{"formula": "Ir2SrBaO6", "sg": "P3m1", "xc": "LDA", "remark": "doubtful: it includes the strain energy of another functional's geometry", "mixing energy relative to BaIrO3 and SrIrO3 in the P63mc structure [meV/atom]": 6.043}